When Yb2Ni4As3P in Amm2 is calculated with LDA (remark: doubtful: it includes the strain energy of another functional's geometry), the ΔHf is -0.90 eV atom⁻¹.
We ran HSE06 on B1 In3 P4 in Pmm2 and found that its ΔHf is -0.14 eV atom⁻¹.
We ran PBEsol on La1 Pt1 Si2 in Cmcm and found that its ΔHf is -1.09 eV atom⁻¹.
When Ba3Hf3As5P in Cm is calculated with HSE06, the ΔHf is -1.24 eV atom⁻¹.
We ran LDA on Pd2 Sr1 Zr1 in P4/mmm (remark: doubtful: it includes the strain energy of another functional's geometry) and found that its ΔHf is -0.63 eV atom⁻¹.
We ran LDA on Ba2 Bi4 Mg2 Sc1 in C2/m (remark: doubtful: it includes the strain energy of another functional's geometry) and found that its ΔHf is -0.76 eV atom⁻¹.
We ran r²SCAN on Ge3 La4 Si1 Zn4 in Imm2 and found that its ΔHf is -0.78 eV atom⁻¹.
We ran r²SCAN on hafnium vanadate in Pa-3 and found that its ΔHf is -2.92 eV atom⁻¹.
We ran SG4 on Ge3 S1 Se3 Sn3 Te2 in Cm (remark: doubtful: it includes the strain energy of another functional's geometry) and found that its ΔHf is -0.29 eV atom⁻¹.
When Nb1 Ni2 Si2 in I4/mmm is calculated with HSE06 (remark: doubtful: it includes the strain energy of another functional's geometry), the ΔHf is -0.65 eV atom⁻¹.
We ran LDA on Ca1 F6 Tc1 in Fm-3m and found that its ΔHf is -2.93 eV atom⁻¹.
We ran r²SCAN on Ca2 Mg1 Mo1 O6 in Fm-3m and found that its ΔHf is -2.85 eV atom⁻¹.
When Ag2 Al5 Ca2 Ga1 in Amm2 is calculated with r²SCAN, the ΔHf is -0.35 eV atom⁻¹.
We ran r²SCAN on La1 Ni2 O5 Y1 in Pm and found that its ΔHf is -2.56 eV atom⁻¹.
We ran r²SCAN on O8 Sc1 Ta2 Y1 in P2 and found that its ΔHf is -3.54 eV atom⁻¹.
When Au8Cu in I4/mmm is calculated with HSE06 (remark: doubtful: it includes the strain energy of another functional's geometry), the ΔHf is -0.02 eV atom⁻¹.
We ran LDA on melilite-type Ba₂MgGe₂O₇ (remark: doubtful: it includes the strain energy of another functional's geometry) and found that its ΔHf is -2.67 eV atom⁻¹.
When Bi1 Ca1 Cu1 in P-62m is calculated with HSE06 (remark: doubtful: it includes the strain energy of another functional's geometry), the ΔHf is -0.56 eV atom⁻¹.
When Cu2 O1 Ti3 in P4₁32 is calculated with HSE06 (remark: doubtful: it includes the strain energy of another functional's geometry), the ΔHf is -0.90 eV atom⁻¹.
We ran SevenNet-0 (machine-learned potential) on Bi2SeO6 in Ccce and found that its ΔHf is -1.06 eV atom⁻¹.
We ran r²SCAN on As1 Ga5 P2 Sb2 in Imm2 and found that its ΔHf is -0.33 eV atom⁻¹.
When Br6 Ca1 Cs1 In1 in P312 is calculated with r²SCAN, the ΔHf is -1.82 eV atom⁻¹.
When Pb2 Se1 Te1 in Pmn2₁ is calculated with LDA (remark: doubtful: it includes the strain energy of another functional's geometry), the ΔHf is -0.42 eV atom⁻¹.
We ran HSE06 on K4InBr2Cl3 in C2/m and found that its ΔHf is -1.76 eV atom⁻¹.